According to HSE06 hybrid DFT, polar orthorhombic (Pca21) HfO2 with Gd on 12.5% of the cation sites and compensating vacancies on 3.12% of the O sites (stress-free, one quasi-random Hf28Gd4O62 cell) (remark: not checked against measurements) has a lattice constant a of 5.272 Å, a lattice constant b of 5.082 Å and a lattice constant c of 5.135 Å. At the DD-RSH-CAM level, the titanium interstitial (Ti_i) in 2H-WS2 (remark: a lower state may be missing; a less sure level; a charge may not be stable; this method missed its lab check on levels) shows a zero phonon line (hole capture at charge +1) of 1.24 eV, a relaxation energy (hole capture at charge +1) of 0.05 eV, an emission peak if radiative (hole capture at charge +1) of 1.19 eV and an emission width at 300 K (hole capture at charge +1) of 0.12 eV. According to PBEsol ΔSCF on r2SCAN+rVV10 geometries, a Cl atom (bonded to Si) of intact adsorbed SiHCl3 on clean C54-TiSi2(001) slab (at a coverage of 0.64/nm²) (remark: not checked against measurements; the thin slab distorts; the surface is metastable, as it has a lower form; at best metastable, as a reacted form is lower; a charge-transfer final state, so the main line may lie higher) has a core-level Cl 2p3/2 binding-energy shift (relative to Cl bonded to Si in gaseous SiHCl3, after adding the adsorbate-free surface's work function) of -1.78 eV. According to ωB97M-V//ωB97X-D3(BJ), the gas-phase dissociative ionization e⁻ + P(OEt) → P + OEt⁺ (rearranged) + 2 e⁻ (remark: not checked against measurements) has a thermochemical threshold energy at 0 K of 9.58 eV. At the PBEsol + defect scattering theory level, palladium at the nickel position (Pd_Ni) in NiSi [No. 62] (remark: not checked against measurements) shows a residual resistivity in the dilute limit (averaged over directions) of 0.961 μΩ cm per at.%. At the optB88-vdW//rev-vdW-DF2 level, H2 adsorbed on Ru(0001) precovered with 6.9 CH3 per nm² (1.02 nm² cell) (remark: the same calculation in rev-vdW-DF2 missed its lab check on clean surfaces; it may split as it lands) shows a change in adsorption energy from the clean surface (positive if weaker) of 0.08 eV. According to r2SCAN meta-GGA, a Ga atom (neighbours O at 1.81, 1.90, 1.92 and 2.03 Å; nearest metal Ga at 2.84 Å; 2.18 Å from the defect) at an O vacancy holding one H (charge 0; as H on metal; the missing O was bonded to 2 Ga; nearest metals Ga at 1.2 Å, Ga at 2.2 Å, Ga at 3.2 Å, Ga at 3.5 Å and Ga at 3.5 Å) in amorphous Ga2O3 (a-Ga2O3) (remark: not checked against measurements; a learned potential made the glass; this method's Ga and In couplings were 30 to 70% too small in two measured radicals; the isotropic part lacks core polarization; this form is never the stable one in HSE06) has an isotropic ⁶⁹Ga hyperfine coupling of 215 MHz, a principal ⁶⁹Ga hyperfine value (smallest in size) of 200 MHz, a principal ⁶⁹Ga hyperfine value (middle in size) of 203 MHz and a principal ⁶⁹Ga hyperfine value (largest in size) of 241 MHz. At the r2SCAN+rVV10 level, clean RuAl(110) with adsorbed WCl6 (molecularly adsorbed at 1.00 per nm²) (remark: at best metastable, as a reacted form is lower in r2SCAN+rVV10) shows a net Bader charge on the adsorbate of -0.98 e and a work function change on adsorption of 0.66 eV. According to ωB97X-D3(BJ), the reactant complex of the gas-phase ligand exchange Ru(EtCp)(dmpd) + Al(CH3)3 → Ru(EtCp)(CH3) + Al(dmpd)(CH3)2 (singlet; dmpd: 2,4-dimethylpentadienyl) has an entropy at 298 K and 1 bar relative to the separated reactants of -199.9 J/(mol K), a Ru-Al distance (additional bond between the two reactants) of 2.89 Å, a Ru-Al Mayer bond order (additional bond between the two reactants) of 0.13 and a total Hirshfeld charge on the first reactant's atoms of 0.37 e. According to r2SCAN on r2SCAN+rVV10 geometries, one H2O molecule in organosilicate glass (SiCOH) with CH3/Si = 1 (Si22C22O33H66 model) (remark: not checked against measurements; the glass is a bond-switching model) has a solution energy at the lowest site (from the free gas, negative if bound, median over 5 cells) of -0.41 eV. At the RPBE//r2SCAN+rVV10 level, the reaction Si3H8(g) → Si3H7* + H* (dissociative adsorption) at two bonded surface atoms (bare Si and bare Si) on silicon (110) passivated with hydrogen except at the sites involved (in-plane supercell area of 1.25 nm²) (remark: not checked against measurements) shows an adsorption energy before reaction (negative if bound) of 0.24 eV and a reaction energy (from the separated reactants to the product) of -1.47 eV. At the rev-vdW-DF2 level, SiCl3N(CH3)2 on the Co/Si-terminated (110) surface of CoSi2 (remark: this method missed its lab check) shows an adsorption energy (negative if bound) of -0.71 eV and a formation energy (against CH4(g), NH3(g), SiH4(g), HCl(g) and H2(g)) of -1.80 eV. According to LAK on r2SCAN geometries, Ge (Fd-3m) with Pb on 1.56% of the Ge sites (6.8×10²⁰ cm⁻³) (periodic array of neutral dopants, at the undoped r2SCAN lattice, no spin-orbit coupling, conduction band edge taken at L) (remark: not checked against measurements) has a shift on doping of the lowest level into which the conduction band edge splits of -0.006 eV, a spectral weight of the lowest level into which the conduction band edge splits of 89 %, a shift on doping of the second-lowest level into which the conduction band edge splits of 0.074 eV and a spectral weight of the second-lowest level into which the conduction band edge splits of 9 %. According to RPBE on rescaled rev-vdW-DF2 geometries, the atomic O adsorbate on the Al3Sc (111) facet terminated by both Al and Sc (1.1 O/nm², most stable site) (remark: the same calculation in rev-vdW-DF2 missed its lab check on pure metals) has an adsorption energy (O taken from gaseous H2O minus H2, negative if exothermic) of -1.81 eV. At the rev-vdW-DF2 level, pseudomorphic Zn on a MoS2 monolayer (remark: the same calculation in r2SCAN+rVV10 missed its lab check on wetting) shows an energy per atom to add monolayer 1 from the unstrained bulk metal (negative if it wets) of 0.63 eV, an energy per atom to add monolayer 2 from the unstrained bulk metal of 0.24 eV, an energy per atom to add monolayer 3 from the unstrained bulk metal of 0.14 eV, a change in surface energy from the first monolayer, against the bulk metal of 1.17 J/m² and a binding energy per atom of the first monolayer against free atoms (positive if bound) of 0.47 eV. According to optB88-vdW//rev-vdW-DF2, F* on Al-terminated γ-TiAl(110) (remark: the same calculation in rev-vdW-DF2 missed its lab check) has an adsorption energy (negative if bound) of -5.37 eV and a formation energy (against HF(g) and H2(g)) of -1.57 eV. At the DD-RSH-CAM level, the aluminum interstitial (Al_i) in β-Si3N4 (remark: a lower state may be missing; an unsure finite-size correction; a charge may not be stable; the carriers may be the host's own; this method missed its lab check) shows a transition level above valence band (-4/-5) of 6.19 eV and a transition level below conduction band (-4/-5) of 0.69 eV. According to r2SCAN+rVV10, PH3 on the fully Si–H terminated 4H-SiC(0001) surface (molecularly adsorbed at 1.02 per nm²) has a shortest nonbonded distance from adsorbate P to surface H of 2.91 Å and a largest change in P-H bond length on adsorption of 0.001 Å. At the RPBE level, TiNi2Cu [No. 59] (with lattice parameters ordered a < b) (remark: not checked against measurements) shows an electron-phonon coupling constant λ of 0.227, a transport electron-phonon coupling constant λ_tr (along a) of 0.216, a transport electron-phonon coupling constant λ_tr (along b) of 0.223, a transport electron-phonon coupling constant λ_tr (along c) of 0.242 and a logarithmic average phonon energy ω_log of 19.6 meV. At the r2SCAN meta-GGA level, an In atom (bonded to 5 O at 2.06 to 2.30 Å) in a-In–Ga–Zn–O with cation ratio In:Ga:Zn = 3:1:2 (melt-quench model no. 3, without defects) (remark: such values missed their lab check, which had only other elements; a learned potential made the glass) shows a quadrupole coupling C_Q of ¹¹⁵In of 174 MHz and a field-gradient asymmetry η of 0.61. At the optB88-vdW//rev-vdW-DF2 level, the reaction Rh(hfac)* → Rh(CF3C(O)CC(CF3)O)* + H* on Rh(211) (hfac: hexafluoroacetylacetonate) (remark: the same calculation in rev-vdW-DF2 missed its lab check) shows an activation barrier from the adsorbed reactant of 1.15 eV. At the r2SCAN meta-GGA level, an O atom (bonded to 2 In, 1 Ga and 1 Zn; 3.98 Å from the defect) at interstitial H (charge +1; as a hydroxyl; nearest metals Zn at 2.4 Å, Zn at 2.5 Å, In at 2.7 Å, Ga at 2.7 Å and Zn at 2.8 Å) in a-InGaZnO4 (cooling rate 3 K/ps) (remark: such values missed their lab check; a learned potential made the glass; includes a lasting rearrangement of the glass) shows a quadrupole coupling C_Q of ¹⁷O of -2.74 MHz and a field-gradient asymmetry η of 0.57. According to HSE06 hybrid DFT, a Si atom (bonded to 3 N at 1.69 to 1.73 Å and 1 O at 1.81 Å; 0.0 Å from the defect's centre; 2.0 Å into the amorphous Si3N4 from the interface) at a Si dangling bond (backed by three N) (charge +1; 2.0 Å into the amorphous Si3N4 from the interface) in a stack of SiO2 on the Si3N4 substrate in model 2 (remark: one small model of the interface) has an intrinsic-atomic-orbital (IAO) charge of Si (ground state) of 1.56 e. At the rev-vdW-DF2//r2SCAN+rVV10 level, the reaction Ru(C6H6)(chd·H)* + H2 → RuH(C6H6)* + chd·H2 on methylated amorphous SiO2 (a model of SiOCH), with 2.8 Si-CH3 and 1.4 OH per nm², carrying the product of O-H* + Ru(C6H6)(chd) → O-Ru(C6H6)(chd·H)* (1.45 nm² cell) (remark: not checked against measurements; a lower path may exist; an unconfirmed saddle; one patch of a glass that a learned potential made; the saddle may be that of another motion; the slab may have a lower form) shows an activation barrier (from the adsorbed state) of 1.40 eV and a transition-state energy (relative to the separated reactants) of 1.33 eV.